1. BaLa₂HfO₆ (R3): GGA-PBEsol hole eff. mass (directional harmonic avg.) 1.631 mₑ, Hill shear modulus 38.15 GPa, Young's modulus (Voigt–Reuss–Hill average) 102.2 GPa, elastic constant C11 208.0 GPa, elastic constant C12 123.2 GPa
2. B3P2Sb (P3m1), -1.5% biaxial strain in the (0001) plane: HSE06 hybrid DFT calculated VBM–CBM gap 0.65 eV
3. bismuth thiochloride (P3m1): RS-DDH+SOC calculated smallest valence-to-conduction band gap at the same k-point 1.913 eV [lab value: BiSCl (SbSI type, Pnma): band gap 1.89 eV]
4. KZrF5 (Immm): HSEsol calculated smallest valence-to-conduction band gap at the same k-point 8.237 eV
5. ordered K₀.₅Rb₀.₅AgO₂ (Amm2), pressurized to 5 GPa: HSE06 hybrid DFT calculated VBM–CBM gap 2.33 eV
6. chalcopyrite magnesium silicon nitride (I-42d), (001) biaxial strain, ε = +1%: vdW-DF2 V/N 11.1 A^3/atom
7. CaSnPb₃S₅ (Imm2): GGA-PBEsol (remark: doubtful: the cell and its end members may not have kept one structure) mixing energy relative to CaPb₄S₅ and CaSn₄S₅ in the Immm structure 4.142 meV/atom
8. ordered Ba₀.₅Sr₀.₅Rh₂GeAs (Amm2): revTPSS (remark: doubtful: it includes the strain energy of another functional's geometry) heat of formation -0.79 eV/atom
9. Ta3Ru4Cu (Pmmm), +4.5% uniaxial strain along [001]: r2SCAN meta-GGA lowest ω_opt(Γ) (< 0 if imaginary) 76.46 cm-1
10. Pt₂AgAu (P2/m): rev-vdW-DF2 density of states within about 0.2 eV of the Fermi energy 0.505 states/eV per atom, Fermi velocity averaged over the Fermi surface 6.115 10⁵ m/s
11. Mg₃SnO (Pm-3m): DFT-LDA lowest ω_opt(Γ) (< 0 if imaginary) 161.2 cm-1
12. TiO2 (Fd-3m): r2SCAN+D3(BJ) calculated VBM–CBM gap 3.80 eV [lab value: TiO2 (phase not stated): band gap 3.2 eV]